Computed values

With ωB97M-V//ωB97X-D3(BJ), we obtain for the gas-phase dissociation Pt(CO)2(PMe3)⁺ → Pt(CO)2⁺ + PMe3 (remark: not checked against measurements; far from the other functionals) a dissociation energy (T = 0 K) of 3.18 eV.
Calculations on the gas-phase dissociation Cu(MeCp)2⁻ → Cu(MeCp)⁻ + MeCp with ωB97M-V//ωB97X-D3(BJ) (remark: not checked against measurements) yield a dissociation energy (T = 0 K) of 3.31 eV.
Calculations on the gas-phase dissociation Fe(C2Me2)(CO)4⁻ (in loosely held pieces) → Fe(CO)4⁻ + MeC≡CMe (C2Me2: 2-butyne) with ωB97M-V//ωB97X-D3(BJ) (remark: not checked against measurements; the double hybrid and the other functionals disagree) yield a dissociation energy (T = 0 K) of 0.12 eV.
Calculations on the gas-phase dissociation ScCl2(SMe)⁺ → ScCl2 + SMe⁺ (rearranged) with ωB97M-V//ωB97X-D3(BJ) (remark: not checked against measurements; unsure, as CCSD(T) disagrees) yield a dissociation energy (T = 0 K) of 2.55 eV.
Calculations on the gas-phase dissociation ScH(tBu)2⁺ → Sc(tBu)2⁺ (rearranged) + H with ωB97M-V//ωB97X-D3(BJ) (remark: not checked against measurements) yield a dissociation energy (T = 0 K) of 1.39 eV.
With ωB97M-V//ωB97X-D3(BJ), we obtain for the gas-phase dissociation Te(NH2)(NEt2)⁻ → Te(NEt2) + NH2⁻ (remark: not checked against measurements) a dissociation energy (T = 0 K) of 1.83 eV.
Calculations on the gas-phase dissociation TaCl4(Me-amd)⁺ → TaCl4⁺ + Me-amd (Me-amd: N,N'-dimethylacetamidinato) with ωB97M-V//ωB97X-D3(BJ) (remark: not checked against measurements) yield a dissociation energy (T = 0 K) of 2.98 eV.
Calculations on the gas-phase dissociation Rh(NMe2)3⁺ → Rh(NMe2)2 + NMe2⁺ (rearranged) with ωB97M-V//ωB97X-D3(BJ) (remark: not checked against measurements; a structure keeps a stray imaginary mode) yield a dissociation energy (T = 0 K) of 1.18 eV.
With ωB97M-V//ωB97X-D3(BJ), we obtain for the gas-phase dissociation Ni(CO)3(CNMe)⁻ (in loosely held pieces) → Ni(CO)3 + CNMe⁻ (as loosely held pieces) (CNMe: methyl isocyanide) (remark: not checked against measurements; the double hybrid and the other functionals disagree) a dissociation energy (T = 0 K) of 1.53 eV.
Calculations on the gas-phase dissociation Ir(NMe2)2⁺ → Ir(NMe2) + NMe2⁺ (rearranged) with ωB97M-V//ωB97X-D3(BJ) (remark: not checked against measurements; a ground state's spin is unsure) yield a dissociation energy (T = 0 K) of 1.92 eV.
Calculations on the gas-phase dissociation NMe2⁺ (rearranged) → MeN=CH2⁺ + H (parent molecule: dimethylaminyl radical) with ωB97M-V//ωB97X-D3(BJ) (remark: not checked against measurements) yield a dissociation energy (T = 0 K) of 4.68 eV.
Calculations on the gas-phase dissociation Rh(iPr-amd)(C2H4)⁺ → Rh(C2H4) + iPr-amd⁺ (rearranged) (iPr-amd: N,N'-diisopropylacetamidinato) with ωB97M-V//ωB97X-D3(BJ) (remark: not checked against measurements) yield a dissociation energy (T = 0 K) of 2.28 eV.
Calculations on MoF5(NiPr2)⁺ → MoF5⁺ + NiPr2 (gas phase) with ωB97M-V//ωB97X-D3(BJ) (remark: not checked against measurements; the ion is at best metastable) yield a dissociation energy (T = 0 K) of 2.98 eV.
Calculations on the gas-phase dissociation ZrF4(AsH3)⁻ (in loosely held pieces) → ZrF3(AsH3) + F⁻ with ωB97M-V//ωB97X-D3(BJ) (remark: not checked against measurements) yield a dissociation energy (T = 0 K) of 3.85 eV.
With ωB97M-V//ωB97X-D3(BJ), we obtain for the gas-phase dissociation ScCl3(PMe3)⁺ → ScCl3 + PMe3⁺ (remark: not checked against measurements) a dissociation energy (T = 0 K) of 0.44 eV.
With ωB97M-V//ωB97X-D3(BJ), we obtain for the gas-phase dissociation Zr(SiH3)(NMe2)3⁻ → Zr(NMe2)3⁻ + SiH3 (remark: not checked against measurements) a dissociation energy (T = 0 K) of 3.03 eV.
With ωB97M-V//ωB97X-D3(BJ), we obtain for the gas-phase dissociation GeH(NMe2)2⁺ → GeH(NMe2) + NMe2⁺ (rearranged) (remark: not checked against measurements) a dissociation energy (T = 0 K) of 1.11 eV.
With ωB97M-V//ωB97X-D3(BJ), we obtain for the gas-phase dissociation S(OEt)2⁻ → S(OEt)⁻ + OEt (remark: not checked against measurements; a structure keeps a stray imaginary mode) a dissociation energy (T = 0 K) of 1.06 eV.
Calculations on the gas-phase dissociation NbCl4(NHtBu)⁺ → NbCl4 + NHtBu⁺ (rearranged) with ωB97M-V//ωB97X-D3(BJ) (remark: not checked against measurements; the ion is at best metastable) yield a dissociation energy (T = 0 K) of -1.17 eV.
Calculations on the gas-phase dissociation SbCl2(NEt2)⁻ → SbCl(NEt2)⁻ + Cl with ωB97M-V//ωB97X-D3(BJ) (remark: not checked against measurements) yield a dissociation energy (T = 0 K) of 3.42 eV.
Calculations on the gas-phase dissociation SeH(OSiMe3)⁺ → Se(OSiMe3)⁺ + H with ωB97M-V//ωB97X-D3(BJ) (remark: not checked against measurements) yield a dissociation energy (T = 0 K) of 2.75 eV.
With ωB97M-V//ωB97X-D3(BJ), we obtain for the gas-phase dissociation V(O)Et3⁻ → V(O)Et2⁻ (rearranged) + C2H5 (remark: not checked against measurements) a dissociation energy (T = 0 K) of 2.27 eV.
With ωB97M-V//ωB97X-D3(BJ), we obtain for the gas-phase dissociation TeH(hmds)⁺ → Te(hmds)⁺ + H (hmds: bis(trimethylsilyl)amido) (remark: not checked against measurements) a dissociation energy (T = 0 K) of 2.53 eV.
Calculations on the gas-phase dissociation ZrPh(OMe)3⁺ (rearranged) → Zr(OMe)3⁺ + Ph with ωB97M-V//ωB97X-D3(BJ) (remark: not checked against measurements) yield a dissociation energy (T = 0 K) of 1.77 eV.
Calculations on the gas-phase dissociation Te(NMe2)⁺ → Te + NMe2⁺ (rearranged) with ωB97M-V//ωB97X-D3(BJ) (remark: not checked against measurements; spin-contaminated) yield a dissociation energy (T = 0 K) of 0.07 eV.
Calculations on the gas-phase dissociation SbMe2(OSiMe3)⁻ → SbMe2 + OSiMe3⁻ with ωB97M-V//ωB97X-D3(BJ) (remark: not checked against measurements; the ion is at best metastable) yield a dissociation energy (T = 0 K) of 0.78 eV.
Calculations on the gas-phase dissociation BMe3(SMe2)⁺ → BMe2(SMe2)⁺ + CH3 with ωB97M-V//ωB97X-D3(BJ) (remark: not checked against measurements) yield a dissociation energy (T = 0 K) of 0.21 eV.
Calculations on the Cr(CO)3(PH3)⁻ + CO dissociation channel of gas-phase Cr(CO)4(PH3)⁻ with ωB97M-V//ωB97X-D3(BJ) (remark: not checked against measurements; the double hybrid and the other functionals disagree) yield a dissociation energy (T = 0 K) of 2.00 eV.
Calculations on the gas-phase dissociation CoCp(chd)⁺ → Co(chd)⁺ + Cp (chd: 1,3-cyclohexadiene) with ωB97M-V//ωB97X-D3(BJ) (remark: not checked against measurements; the double hybrid and the other functionals disagree) yield a dissociation energy (T = 0 K) of 3.48 eV.
With ωB97M-V//ωB97X-D3(BJ), we obtain for the gas-phase dissociation Co(CO)2(NO)(thf)⁺ → Co(CO)2(thf) + NO⁺ (thf: tetrahydrofuran) (remark: not checked against measurements; far from the other functionals; spin-contaminated) a dissociation energy (T = 0 K) of 4.68 eV.
Calculations on the gas-phase dissociation Pt(MeCp)Me2(NH2)⁻ (rearranged) → Pt(MeCp)Me2⁻ + NH2 with ωB97M-V//ωB97X-D3(BJ) (remark: not checked against measurements) yield a dissociation energy (T = 0 K) of 1.48 eV.
With ωB97M-V//ωB97X-D3(BJ), we obtain for the gas-phase dissociation Hf(NHtBu)(OMe)3⁻ → Hf(OMe)3⁻ + NHtBu (remark: not checked against measurements; the ion is at best metastable) a dissociation energy (T = 0 K) of 3.34 eV.